## PrPd₂Si₂ (space group I4/mmm), (001) surface plane, Pr termination above Si and, on the other side, Si termination above 2 Pd
r²SCAN results
mean surface energy: 1.62 J/m²
mean tensile surface stress averaged over directions: 0.5 N/m

## YbNi2Ge2 (space group I4/mmm), (001) surface, ending in Ge over 2 Ni
r²SCAN results
work function: 4.55 eV

## wurtz-stannite AgCd<sub>2</sub>GaS<sub>4</sub>, H at an interstitial site, in the growth that favours it most
r2SCAN with HSE06 band edges results
formation energy with Fermi level at valence band top (charge +1): 0.02 eV
formation energy with Fermi level at valence band top (charge -1): 4.06 eV

## Ba2TiS4 (space group P21/m), (10-1) surface, ending in Ba over S, from the bulk band edges
HSE results
electron affinity: 1.66 eV

## triclinic tungstia (space group P-1), neutral W monovacancy, site 2i at 0.24 0.02 0.28, W-rich
r²SCAN results
change of net moment: 0.0 μB

## (100) cubic intermetallic V<sub>6</sub>CoGa surface (space group Pm-3), top layer half a layer of V, then V<sub>2</sub>Co and, on the other side, top layer half a layer of V, then V<sub>2</sub>Ga
r²SCAN results
mean surface energy: 2.77 J/m²
mean tensile surface stress averaged over directions: 2.7 N/m

## (101) tetragonal Ruddlesden-Popper Sr<sub>3</sub>Hf<sub>2</sub>O<sub>7</sub> surface, top layer half a layer of Sr, then O, Sr and O
r²SCAN results
outer atoms move out from slab middle (Sr): -0.40 Å

## delta-strontium metasilicate, neutral Sr monovacancy, site 2i at 0.41 0.77 0.35, Sr-rich
r²SCAN results
unrelaxed formation energy: 11.56 eV

## orthorhombic zinc silicon nitride (space group Pna2<sub>1</sub>), C incorporated on the N sublattice, site 4a at 0.11 0.15 0.41
r2SCAN with HSE06 band edges results
emission width at 300 K (electron capture at charge 0): 0.54 eV

## tetragonal diindium trisulfide, Zr incorporated on the In sublattice, site 16h at 0 0.02 0.67, in the growth that favours it most
r2SCAN with HSE06 band edges results
remark: further charges may be stable
formation energy with Fermi level at valence band top (charge +1): -1.19 eV
formation energy with Fermi level at valence band top (charge 0): 0.66 eV

## orthorhombic Rb<sub>2</sub>AgNbS<sub>4</sub> (rubidium silver niobium sulfide) (space group Fddd), Nb on the Ag site, in the growth that favours it most
r2SCAN+rVV10 with HSE06 band edges results
formation energy with Fermi level in mid gap: 2.50 eV

## cubic Mg<sub>4</sub>Ir<sub>7</sub>As<sub>6</sub> (magnesium iridium arsenide) (space group Im-3m), (100) surface, top layer half a layer of Mg<sub>4</sub>Ir<sub>2</sub>, then As
r²SCAN results
surface energy: 1.41 J/m2

## cubic Ag<sub>3</sub>TaS<sub>4</sub> (silver tantalum sulfide) (space group P-43m), Ti incorporated on the Ta sublattice, in the growth that favours it most
r2SCAN+rVV10 with HSE06 band edges results
remark: further charges may be stable
formation energy with Fermi level in mid gap: 0.14 eV

## monoclinic Tc<sub>3</sub>Se<sub>4</sub>I (space group P2<sub>1</sub>/c), F incorporated on the I sublattice, in the growth that favours it most
r2SCAN+rVV10 with HSE06 band edges results
formation energy with Fermi level in mid gap: 0.73 eV

## xenotime YPO4 (space group I41/amd), La on Y's site, in the growth that favours it most
r2SCAN with HSE06 band edges results
formation energy with Fermi level in mid gap: 0.61 eV

## hexagonal Y<sub>3</sub>CuSiS<sub>7</sub> (space group P6<sub>3</sub>), Mg incorporated on the Cu sublattice, in the growth that favours it most
r2SCAN with HSE06 band edges results
remark: further charges may be stable
formation energy with Fermi level at valence band top (charge +1): -0.65 eV
formation energy with Fermi level at valence band top (charge 0): 2.06 eV

## Cu<sub>2</sub>ZnSn<sub>0.5</sub>Ge<sub>0.5</sub>S<sub>4</sub> (space group Pmn2<sub>1</sub>), random alloy
r²SCAN results
volume: 19.2 Å³/atom

## orthorhombic BaPdS<sub>2</sub> (barium palladium sulfide) (space group Cmcm), H at an interstitial site
r2SCAN+rVV10 with HSE06 band edges results
remark: further charges may be stable
unpaired electrons (charge +1): 0.00
unpaired electrons (charge 0): 1

## Th3P4-type Th<sub>3</sub>As<sub>4</sub>, neutral As monovacancy, As-rich
r2SCAN+rVV10 results
defect formation energy: 3.19 eV

## tetragonal Ag<sub>2</sub>InGaS<sub>4</sub> (silver indium gallium sulfide) (space group I-4), H at an interstitial site
HSE results
transition level above valence band (+1/0): 1.80 eV
transition level below conduction band (+1/0): 0.03 eV
transition level above valence band (0/-1): 1.83 eV
transition level below conduction band (0/-1): 0.00 eV

## m-hafnium(IV) oxide, Mo at an interstitial site
r2SCAN with HSE06 band edges results
remark: further charges may be stable
unpaired electrons (charge +6): 0.00
unpaired electrons (charge +5): 1
unpaired electrons (charge +3): 1
unpaired electrons (charge +2): 2
unpaired electrons (charge +1): 1
unpaired electrons (charge 0): 0.00

## (100) tetragonal ordered AlSb<sub>0.5</sub>As<sub>0.5</sub> surface (space group P-4m2), top layer AlSb, then AlAs, from the bulk band edges
HSE results
electron affinity: 4.10 eV

## β-Ga2O3 (space group C2/m), Fe on Ga's site next to Mg on Ga's site
HSE results
binding energy (positive if they attract) (Fe_Ga(+1) + Mg_Ga(0) → Fe_Ga–Mg_Ga(+1)): 0.45 eV
binding energy (positive if they attract) (Fe_Ga(0) + Mg_Ga(0) → Fe_Ga–Mg_Ga(0)): 0.44 eV
binding energy (positive if they attract) (Fe_Ga(0) + Mg_Ga(-1) → Fe_Ga–Mg_Ga(-1)): 0.04 eV

## tetragonal Rb<sub>2</sub>NaHoF<sub>6</sub> (rubidium sodium holmium fluoride) (space group I4/m), O incorporated on the F sublattice, site 4e at 0 0 0.26
r2SCAN with HSE06 band edges results
remark: 4f levels left out
transition level above valence band (+2/+1): 0.74 eV
transition level below conduction band (+2/+1): 8.15 eV
transition level above valence band (+1/0): 2.04 eV
transition level below conduction band (+1/0): 6.85 eV
transition level above valence band (0/-1): 4.71 eV
transition level below conduction band (0/-1): 4.18 eV

## orthorhombic SrBiO<sub>2</sub>Br (space group Cmcm), F incorporated on the O sublattice, in the growth that favours it most
r2SCAN with HSE06 band edges results
remark: further charges may be stable
formation energy with Fermi level at valence band top (charge +1): -1.62 eV
formation energy with Fermi level at valence band top (charge 0): 1.40 eV
formation energy with Fermi level at valence band top (charge -1): 5.13 eV

## orthorhombic ordered Hg<sub>0.5</sub>Cd<sub>0.5</sub>S (space group Pmn2<sub>1</sub>), Li incorporated on the Hg sublattice
r2SCAN+rVV10 with HSE06 band edges results
transition level above valence band (+1/-1): 0.21 eV
transition level below conduction band (+1/-1): 1.03 eV

## (11-20) rhombohedral Bi<sub>3</sub>Mn<sub>2</sub>Sb<sub>3</sub>O<sub>14</sub> surface (space group R-3m), top layer half a layer of Bi<sub>2</sub>Sb<sub>2</sub>, then 2 O, from the bulk band edges
r2SCAN+U results
ionization energy: 4.74 eV

## γ-YPS (space group P2<sub>1</sub>/c), N incorporated on the O sublattice, site 2a at 0 0 0
r2SCAN with HSE06 band edges results
emission width at 300 K (electron capture at charge 0): 0.81 eV

## monoclinic Cu<sub>2</sub>SiS<sub>3</sub>, Cu interstitial, in the growth that favours it most
r2SCAN with HSE06 band edges results
formation energy with Fermi level at valence band top (charge +1): 0.56 eV
formation energy with Fermi level at valence band top (charge 0): 2.45 eV
formation energy with Fermi level at valence band top (charge -1): 4.08 eV

## orthorhombic KNb<sub>3</sub>O<sub>8</sub> (potassium triniobate) (space group Cmcm), Cl incorporated on the O sublattice, site 8f at 0 0.43 0.56
r2SCAN with HSE06 band edges results
remark: further charges may be stable
unpaired electrons (charge +1): 0.00
unpaired electrons (charge 0): 1

## orthorhombic In<sub>2</sub>O<sub>3</sub> (diindium trioxide) (space group Pbcn), In monovacancy
r2SCAN with HSE06 band edges results
remark: further charges may be stable
transition level above valence band (-1/-3): 2.01 eV
transition level below conduction band (-1/-3): 0.46 eV

## Cs3Y2Br9 (space group R-3c), (10-11) surface, ending in Br (out of CsBr2) over Br, CsBr (out of CsBr2) and Y, from the bulk band edges
r2SCAN+rVV10 results
ionization energy: 7.23 eV